{"compound": "LiVSe2", "space_group": "R3m", "system": "+0.75% biaxial strain in the (0001) plane", "method": "LDA", "remark": "doubtful", "electron effective mass m* [m0]": 1.10}
{"compound": "tetragonal BiBaSe2F", "space_group": "P4/nmm, #129", "method": "MS2", "electron effective mass m* [m0]": 0.14}
{"compound": "CaS2", "space_group": "C2/c", "method": "LDA", "remark": "doubtful", "electron effective mass m* [m0]": 0.33}
{"compound": "cubic TiZr3S8", "space_group": "P-43m, #215", "method": "WC", "electron effective mass m* [m0]": 0.63}
{"compound": "MgHgS2", "space_group": "P3m1", "method": "HSEsol", "electron effective mass m* [m0]": 0.16}
{"compound": "monoclinic C10H4F3NO2S", "space_group": "P2_1/c, #14", "system": "under 8 GPa", "method": "rVV10", "remark": "doubtful", "electron effective mass m* [m0]": 7.65}
{"compound": "trigonal ZnPb3S2Se2", "space_group": "P3m1, #156", "method": "vdW-DF", "remark": "doubtful: it relaxed to a cell whose proportions differ from the given one's by over 8%", "electron effective mass m* [m0]": 0.55}
{"compound": "rhombohedral Al3In2P5", "space_group": "R3m, #160", "system": "+1% (0001) biaxial strain", "method": "LDA", "electron effective mass m* [m0]": 0.36}